Q: What does r2SCAN+D3(BJ)-ATM give for Hf$_{5}$Se (space group C2/m)?
A: The formation energy from the elements is -0.2 eV per atom.

Q: What does HSE03+SOC give for YTi2N3 (space group P-3m1)?
A: The calculated band-gap energy is 0.0 eV.

Task: estimate the DFT-PBEsol result for lutetium orthovanadate (space group P2/c).
Answer: formation energy from the elements -3.0 eV per atom

Q: What does Tersoff (force field) give for ordered Si$_{0.125}$Ge$_{0.875}$ (space group P$\bar{4}$m2) (-1% uniaxial deformation along [110])?
A: The V/N is 22 Å³/atom.

Q: What does PET-OMat-S (machine-learned potential) give for MnFeAuAl$_{3}$ (space group I4/mmm) (remark: doubtful: it relaxed to a cell whose proportions differ from the given one's by over 8%)?
A: The V/N is 14 Å³/atom.

Task: estimate the DFT-r2SCAN result for Al$_{5}$N$_{2}$P$_{3}$ (space group R3m).
Answer: crystallographic density D$_{x}$ 2.628 g cm⁻³, average nearest-neighbour interatomic distance 2.100 Å, lattice parameter a 3.557 Å and mean first-shell distance at the Al site 2.184 Å

Q: What does DFT-r2SCAN give for Sr$_{8}$BaLaZn$_{2}$ (space group I4/mmm)?
A: The formation energy from the elements is 0.0 eV per atom.

Task: estimate the DFT-r2SCAN result for TlSbTeO$_{6}$ (space group P312).
Answer: calculated min. direct gap 2.516 eV